Formula; Space group; Case; Theory; Remark; Mean Fermi velocity [×10⁵ m/s]
zirconium tin selenide Zr5Sn3Se; P6_3/mcm, no. 193; after r2SCAN structural relaxation; DFT-PBEsol; -; 3.57
intermetallic Pd2Ga; Pnma, no. 62; r2SCAN-relaxed structure, b < a < c; DFT-HSE06; -; 7.43
diruthenium phosphide; Pnma, no. 62; r2SCAN-relaxed structure, b < a < c; DFT-r2SCAN; -; 2.11
NbAu2; P6/mmm; r2SCAN structure; DFT-r2SCAN; the lattice has imaginary phonons at 295 K in one or more functionals; 7.71
niobium nickel telluride NbNiTe5; Cmcm, no. 63; r2SCAN-optimized geometry with lattice parameters a < b < c; r2SCAN + spin-orbit coupling; without dispersion, so weakly bound layers or chains may lie too far apart; 5.66
NbPSe; Immm, no. 71; r2SCAN-optimized geometry with lattice parameters a < b < c; DFT-r2SCAN; -; 4.37
barium zinc silicide BaZn2Si2; I4/mmm, no. 139; after r2SCAN structural relaxation; DFT-r2SCAN; -; 8.78
γ-zirconium monohydride; P4_2/mmc, no. 131; after r2SCAN structural relaxation; LAK; -; 4.62
Pd2In; Pnma; r2SCAN structure, axes b < a < c; DFT-r2SCAN; -; 7.26
intermetallic NbRh; Pmma, no. 51; r2SCAN-optimized geometry with lattice parameters b < c < a; DFT-PBEsol; -; 4.73
barium palladium arsenide BaPd2As2; I4/mmm, no. 139; after r2SCAN structural relaxation; DFT-PBEsol; -; 6.00
CaAuBi; F-43m; r2SCAN structure; DFT-r2SCAN; without dispersion, so weakly bound layers or chains may lie too far apart; 5.76
intermetallic Li2RhAl; F-43m, no. 216; after r2SCAN structural relaxation; DFT-HSE06; -; 10.0
lanthanum iridium silicide LaIrSi3; I4mm, no. 107; after r2SCAN structural relaxation; DFT-PBEsol; -; 5.95
TaRuTe4; Pmn21; r2SCAN structure, axes a < b < c; LAK; without dispersion, so weakly bound layers or chains may lie too far apart; 2.97
zirconium nickel antimonide Zr5NiSb3; P6_3/mcm, no. 193; after r2SCAN structural relaxation; r2SCAN + spin-orbit coupling; -; 3.56